Calculated properties

* Lu4O3Te3 [Cm]: DFT (PBE) mean distance from the Te site to its first shell of neighbours 3.044 Å
* KH2PO3Te [Cm]: DFT (PBEsol) mean distance from the Te site to its first shell of neighbours 2.372 Å
* MnCr2Te4 [C2/m]: DFT (PBEsol) mean distance from the Te site to its first shell of neighbours 2.719 Å
* AgGaTeSe [Pm]: DFT (PBEsol) mean distance from the Te site to its first shell of neighbours 2.847 Å
* TaNbTe5 [Pm]: DFT (PBE) mean distance from the Te site to its first shell of neighbours 2.778 Å
* MgHgTe10 [C2/m]: PBE+D3(BJ) mean distance from the Te site to its first shell of neighbours 2.903 Å
* Cd3Te3O10 [P21]: DFT (PBEsol) mean distance from the Te site to its first shell of neighbours 1.903 Å